- SrPd2AsP (I4/mmm): r²SCAN electrons per atom (filled shells, Pd 4d) 9.3, band centre from the Fermi level (filled shells, Pd 4d) -3.38 eV, electrons per atom (filled shells, As 4s) 1.7, band centre from the Fermi level (filled shells, As 4s) -11.30 eV, electrons per atom (filled shells, As 4p) 3.9, band centre from the Fermi level (filled shells, As 4p) -3.39 eV
- K2AgMnCl5 (Cmc21): r²SCAN+U+rVV10 electrons per atom (filled shells, K 3p) 6.0, band centre from the valence band top (filled shells, K 3p) -11.77 eV, electrons per atom (filled shells, Ag 4d) 9.9, band centre from the valence band top (filled shells, Ag 4d) -1.63 eV, electrons per atom (filled shells, Mn 3d) 5.2, band centre from the valence band top (filled shells, Mn 3d) -2.93 eV
- Sr2ZnMoO6 (Fm-3m): r²SCAN electrons per atom (filled shells, Zn 3d) 9.9, band centre from the valence band top (filled shells, Zn 3d) -4.09 eV, electrons per atom (filled shells, Mo 4d) 3.4, band centre from the valence band top (filled shells, Mo 4d) -4.60 eV, electrons per atom (filled shells, O 2p) 5.1, band centre from the valence band top (filled shells, O 2p) -2.41 eV
- Ba5In6 (P-6m2): r²SCAN electrons per atom (filled shells, Ba 5p) 6.0, band centre from the Fermi level (filled shells, Ba 5p) -14.32 eV, electrons per atom (filled shells, In 5s) 1.4, band centre from the Fermi level (filled shells, In 5s) -5.07 eV, electrons per atom (filled shells, In 5p) 2.6, band centre from the Fermi level (filled shells, In 5p) -1.79 eV
- LaIn3Cl6 (P21/c): r²SCAN+rVV10 electrons per atom (filled shells, Cl 3p) 5.4, band centre from the valence band top (filled shells, Cl 3p) -2.68 eV
- Sr6Nb7O21 (R-3): r²SCAN electrons per atom (filled shells, Nb 4d) 2.8, band centre from the Fermi level (filled shells, Nb 4d) -5.87 eV, electrons per atom (filled shells, O 2p) 5.0, band centre from the Fermi level (filled shells, O 2p) -5.78 eV
- CaCoTeO6 (C2): r²SCAN+U electrons per atom (filled shells, O 2p) 5.0, band centre from the valence band top (filled shells, O 2p) -2.52 eV
- Y2Au5Zn3 (Cmc21): r²SCAN electrons per atom (filled shells, Y 4d) 2.3, band centre from the Fermi level (filled shells, Y 4d) -2.88 eV, electrons per atom (filled shells, Au 5d) 9.7, band centre from the Fermi level (filled shells, Au 5d) -4.96 eV, electrons per atom (filled shells, Zn 3d) 10, band centre from the Fermi level (filled shells, Zn 3d) -7.64 eV
- KLiSn (I4/mmm): r²SCAN electrons per atom (filled shells, K 3p) 6.0, band centre from the Fermi level (filled shells, K 3p) -15.29 eV, electrons per atom (filled shells, Sn 5s) 1.6, band centre from the Fermi level (filled shells, Sn 5s) -6.78 eV, electrons per atom (filled shells, Sn 5p) 3.5, band centre from the Fermi level (filled shells, Sn 5p) -1.43 eV
- Mg3AuGa (C2/m): r²SCAN electrons per atom (filled shells, Au 5d) 9.8, band centre from the Fermi level (filled shells, Au 5d) -5.24 eV, electrons per atom (filled shells, Ga 4s) 1.5, band centre from the Fermi level (filled shells, Ga 4s) -6.50 eV, electrons per atom (filled shells, Ga 4p) 3.4, band centre from the Fermi level (filled shells, Ga 4p) -2.82 eV
- Na2AcIrO6 (P21/c): r²SCAN electrons per atom (filled shells, O 2p) 4.8, band centre from the valence band top (filled shells, O 2p) -2.54 eV
- Hf6AuSn2 (P-62m): r²SCAN electrons per atom (filled shells, Hf 5d) 3.1, band centre from the Fermi level (filled shells, Hf 5d) -1.73 eV, electrons per atom (filled shells, Au 5d) 9.3, band centre from the Fermi level (filled shells, Au 5d) -6.09 eV, electrons per atom (filled shells, Sn 5s) 1.3, band centre from the Fermi level (filled shells, Sn 5s) -8.11 eV
- YSn4 (Imma): r²SCAN electrons per atom (filled shells, Y 4d) 2.2, band centre from the Fermi level (filled shells, Y 4d) -2.69 eV, electrons per atom (filled shells, Sn 5s) 1.5, band centre from the Fermi level (filled shells, Sn 5s) -7.09 eV, electrons per atom (filled shells, Sn 5p) 2.5, band centre from the Fermi level (filled shells, Sn 5p) -3.18 eV
- VPN3 (Amm2): r²SCAN electrons per atom (filled shells, V 3d) 3.2, band centre from the Fermi level (filled shells, V 3d) -3.97 eV, electrons per atom (filled shells, P 3p) 1.2, band centre from the Fermi level (filled shells, P 3p) -7.68 eV, electrons per atom (filled shells, N 2p) 4.2, band centre from the Fermi level (filled shells, N 2p) -5.15 eV
- Cu3CdTi4O12 (Im-3): r²SCAN+U electrons per atom (filled shells, Cu 3d) 9.2, band centre from the valence band top (filled shells, Cu 3d) -3.38 eV, electrons per atom (filled shells, Cd 4d) 10, band centre from the valence band top (filled shells, Cd 4d) -7.29 eV, electrons per atom (filled shells, Ti 3d) 1.9, band centre from the valence band top (filled shells, Ti 3d) -3.64 eV
- FeV3Sb2(PO4)6 (P1): r²SCAN+U electrons per atom (filled shells, Sb 5p) 1.3, band centre from the valence band top (filled shells, Sb 5p) -5.82 eV, electrons per atom (filled shells, P 3p) 1.0, band centre from the valence band top (filled shells, P 3p) -6.68 eV, electrons per atom (filled shells, O 2p) 5.0, band centre from the valence band top (filled shells, O 2p) -4.60 eV